Compound, Space group, Functional, Result
Ca3 Ce2 N6 Pa1, C2/m, r2SCAN, nearest neighbours (Pa–N) 2.33 Å; nearest neighbours (Ce–N) 2.46 Å; nearest neighbours (Ca–N) 2.57 Å
Fe4 Pt1 Rh1, F4̄3m, r2SCAN, nearest neighbours (Fe–Fe) 2.38 Å; nearest neighbours (Fe–Pt) 2.80 Å; nearest neighbours (Fe–Rh) 2.80 Å
Ba2 In3 Pa1 Te6, C2/m, r2SCAN+rVV10, nearest neighbours (Pa–Te) 3.01 Å; nearest neighbours (In–Te) 3.26 Å; nearest neighbours (Ba–Te) 3.44 Å
Am1 K1 O12 W4, P4/mmm, r2SCAN+U, nearest neighbours (W–O) 1.92 Å; nearest neighbours (Am–O) 2.71 Å; nearest neighbours (K–O) 2.74 Å